Computed values

Zr2TiPdTe8 (Pm) by HSE06 -> computed band gap 0.00 eV
trigonal Pd$_6$BC (P312) by TM -> formation energy -0.04 eV/atom